At the rev-vdW-DF2 level, the reaction Ru(tmm)(CO)3* → Ru(CH2C(CH)CH2)(CO)3* + H* on Ru(10-15) precovered with 2.4 tmm per nm² (1.69 nm² cell, tmm: trimethylenemethane) (remark: the barrier may be far too high, as the path may not begin at the reactant's lowest pose) shows a C-H distance in the transition state (breaking bond) of 1.59 Å, a magnitude of the transition state's imaginary frequency (rigid slab) of 841 cm-1, a net Bader charge on the adsorbate in the transition state of -1.68 e and a zero-point correction to the forward barrier of -0.23 eV. According to DFT (r2SCAN), an O atom (of a hydroxyl; neighbours Ga at 1.92 Å (which has 4 O), Zn at 2.12 Å (4 O), Zn at 2.34 Å (5 O); H at 0.974 Å; 0.97 Å from the defect) at interstitial H (charge -1; as a hydroxyl; nearest metals Zn at 2.5 Å, Ga at 2.5 Å, Zn at 2.6 Å, Zn at 2.7 Å and Zn at 3.0 Å) in amorphous gallium-zinc oxide (1:2 Ga:Zn) (remark: such values missed their lab check; a learned potential made the glass; metals trap two of the electrons, and in HSE06 such forms are almost never as stable as charge +1; includes a lasting rearrangement of the glass) has a quadrupole coupling C_Q of ¹⁷O of -6.26 MHz and a field-gradient asymmetry η of 0.51.